Calculated properties

(001) silicon with a Si$_{2}$N$_{2}$O overlayer, Si dangling bond (backed by three Si, a centre of the Pb family) with added H near the interface, distance from interface 1 into the Si: 0.9 Å / HSE06 (remark: one site in one model) / net spin moment (charge state 0): 0.00 μB